Si–N bond cleavage in the silicon oxynitride cluster model Si(OSiH3)(NH2)2-NHSiH3 by H3PO4 together with H3O⁺ in aqueous solution, associative alternative to the most favorable pathway found, 1 M etchant as a preformed complex, 3 added explicit waters
functional: ωB97M-V/SMD//B3LYP-D4
remark: this method missed its lab check; ωB97M-V's Si-N barriers are far below those from measured etch rates
Gibbs energy barrier at 25 °C (largest rise from the reactants or any minimum reached first): 37.4 kJ/mol

the aqueous cleavage of the Si-N bond of Si(NH2)2(OH)-NHSiH3 (a cluster model of silicon nitride) by water, 6 further explicit waters, in pure water, associative path
functional: r²SCAN-D4/SMD//B3LYP-D4
remark: this method missed its lab check; ωB97M-V's Si-N barriers are far below those from measured etch rates
Gibbs energy barrier at 25 °C (largest rise from the reactants or any minimum reached first): 36.5 kJ/mol
log10 of the Eyring rate per bond in s⁻¹ (25 °C, in pure water): 6.4

the aqueous cleavage of the Si-N bond of Si(NHSiH3)2F-NHSiH3 (a cluster model of silicon nitride) by HF with H3PO4, 3 further explicit waters, etchant at 1 mol/L, its parts already together, an alternative to the lowest path found, associative path
functional: LC-ωPBE-D3(BJ)/SMD//B3LYP-D4
remark: this method missed its lab check; ωB97M-V's Si-N barriers are far below those from measured etch rates
Gibbs energy barrier at 25 °C (largest rise from the reactants or any minimum reached first): 44.1 kJ/mol

breaking of the Ge-O bond in a cluster model of GeO, Ge(OH)-OGeOH, on reaction with HCl in the aqueous phase, explicit solvation +3 H2O, 1 M etchant, components pre-bound, second alternative to the lowest path located, associative (addition first)
functional: LC-ωPBE-D3(BJ)/SMD//B3LYP-D4
remark: this method missed its lab check; rough, as a constrained structure stands in for a saddle
Gibbs energy barrier at 25 °C (largest rise from the reactants or any minimum reached first): 36.2 kJ/mol

the aqueous cleavage of the Si-C bond of Si(OH)2F-CH2SiH3 (a cluster model of SiC or SiCO) by OH⁻ with N(CH3)4⁺, 3 further explicit waters, etchant at 1 mol/L, its parts already together, associative path
functional: LC-ωPBE-D3(BJ)/SMD//B3LYP-D4
remark: this method missed its lab check
Gibbs energy barrier at 25 °C (largest rise from the reactants or any minimum reached first): 128.3 kJ/mol
log10 of the Eyring rate per bond in s⁻¹ (25 °C, 1 mol/L of preassociated etchant): -9.7

Ta–N bond cleavage in TaO(OH)2-NHTaO(OH)2 (a cluster model of an oxidized tantalum nitride surface) by OH⁻ in aqueous solution, microsolvated by 3 additional H2O, c(etchant) = 1 mol/L, bond hydrolysis
functional: LC-ωPBE-D3(BJ)/SMD//B3LYP-D4
remark: this method missed its lab check; the metal has fewer neighbors than in many solids, so may react far more easily than its film; the metal may hold too few waters; ωB97M-V's barriers on metals are below measured ones; forms with a further bridge, which can be much lower, were left out
Gibbs energy barrier at 25 °C (largest rise from the reactants or any minimum reached first): 45.3 kJ/mol
log10 of the Eyring rate per bond in s⁻¹ (25 °C, 1 mol/L of etchant): 4.8

HF2⁻-mediated Si–O bond scission in the SiO2 model cluster Si(OSiH3)(OH)2-OSiH3 in water, cluster-continuum, 1 added explicit waters, etchant at 1 M, addition–elimination via an adduct
functional: PBE0-D3(BJ)/SMD//B3LYP-D4
remark: this method missed its lab check; with so few waters the barrier may be far off
Gibbs energy barrier at 25 °C (largest rise from the reactants or any minimum reached first): 47.8 kJ/mol
log10 of the Eyring rate per bond in s⁻¹ (25 °C, 1 mol/L of etchant): 4.4

aqueous cleavage of the Si-P bond of SiH2(OH)-PH2 (a cluster model of phosphorus-doped silicon) by HF with H3O⁺, microsolvated by 3 additional waters, 1 M etchant with its components preassociated, direct no-adduct channel other than the lowest identified
functional: PBE0-D3(BJ)/SMD//B3LYP-D4
remark: this method missed its lab check; rough, as a constrained structure stands in for a saddle
Gibbs energy barrier at 25 °C (largest rise from the reactants or any minimum reached first): 64.2 kJ/mol

hydrolysis of the Si–O bond in the SiGe cluster model SiH2(GeH3)-OH by H2O in aqueous solution, pure water, 3 explicit water molecules added, via the associative pathway
functional: ωB97M-V/SMD//B3LYP-D4
remark: this method missed its lab check
Gibbs energy barrier at 25 °C (largest rise from the reactants or any minimum reached first): 93.5 kJ/mol
log10 of the Eyring rate per bond in s⁻¹ (25 °C, in pure water): -3.6

the aqueous cleavage of the Si-N bond of Si(NH2)2-NH in the ring Si(NH2)2NH(SiH2NH)3 (a cluster model of silicon nitride) by OH⁻, 3 further explicit waters, etchant at 1 mol/L, an alternative to the lowest path found, associative path
functional: LC-ωPBE-D3(BJ)/SMD//B3LYP-D4
remark: this method missed its lab check; ωB97M-V's Si-N barriers are far below those from measured etch rates
Gibbs energy barrier at 25 °C (largest rise from the reactants or any minimum reached first): 80.6 kJ/mol

aqueous-phase silicon–oxygen bond scission by H3PO4 in silicon oxynitride modeled as the Si(NH2)(OH)2-OSiH3 cluster, explicit solvation by 3 further H2O, 1 mol dm⁻³ etchant, associative mechanism as an alternative to the lowest route found
functional: LC-ωPBE-D3(BJ)/SMD//B3LYP-D4
remark: this method missed its lab check; rough, as a constrained structure stands in for a saddle
Gibbs energy barrier at 25 °C (largest rise from the reactants or any minimum reached first): 68.8 kJ/mol

the aqueous oxidation of the Ge-H bond of Ge(GeH3)(OH)2-H (a cluster model of germanium) by H2O2, 3 further explicit waters, etchant at 1 mol/L, an alternative to the lowest path found, one-step oxidation
functional: r²SCAN-D4/SMD//B3LYP-D4
remark: this method missed its lab check; ωB97M-V's barriers for Ge and SiGe are far above those from measured etch rates
Gibbs energy barrier at 25 °C (largest rise from the reactants or any minimum reached first): 82.2 kJ/mol

B-O bond cleavage in B(OH)2-OSi(OH)3 (a borosilicate glass cluster model) by F⁻ in aqueous solution, 1 extra explicit water, etchant concentration 1 mol dm⁻³, secondary associative pathway (the lowest path found is another)
functional: DLPNO-CCSD(T)/CBS//B3LYP-D4 plus ωB97M-V/SMD solvation
remark: this method missed its lab check; with so few waters the barrier may be far off
Gibbs energy barrier at 25 °C (largest rise from the reactants or any minimum reached first): 96.2 kJ/mol

H3O⁺-assisted B–O bond scission by aqueous H3PO4 in the B(OH)F–OSi(OH)3 cluster model of borosilicate glass, microsolvated by 3 additional H2O, c(preassociated etchant) = 1 mol/L, associative path
functional: ωB97M-V/SMD//B3LYP-D4
remark: this method missed its lab check
Gibbs energy barrier at 25 °C (largest rise from the reactants or any minimum reached first): 53.0 kJ/mol
log10 of the Eyring rate per bond in s⁻¹ (25 °C, 1 mol/L of preassociated etchant): 3.5

silicon–hydrogen bond cleavage by the NH2O⁻ ion in water for silicon modeled as a SiH2(SiH3)-H cluster, with 3 extra explicit water molecules and 1 M etchant, via an associative route
functional: PBE0-D3(BJ)/SMD//B3LYP-D4
remark: this method missed its lab check
Gibbs energy barrier at 25 °C (largest rise from the reactants or any minimum reached first): 65.4 kJ/mol
log10 of the Eyring rate per bond in s⁻¹ (25 °C, 1 mol/L of etchant): 1.3

the aqueous cleavage of the Si-C bond of Si(OH)3-CH3 (a cluster model of a low-k organosilicate) by HF2⁻, 2 further explicit waters, etchant at 1 mol/L, an alternative to the lowest path found, direct path with no adduct
functional: r²SCAN-D4/SMD//B3LYP-D4
remark: this method missed its lab check
Gibbs energy barrier at 25 °C (largest rise from the reactants or any minimum reached first): 148.6 kJ/mol